According to r²SCAN, Mg substituting for Si at the coincidence interface of tetragonal WSi2(110) with Ti-terminated TiN(111) (most stable site, one solute atom per 0.71 nm², matched at 4:9 surface cells, rotated by 0.2°, TiN strained by 1.2% and 0.4%) (remark: an idealized interface, with no sites tried inside the TiN) has a Voronoi cell volume of the Mg solute of 14.9 Å3.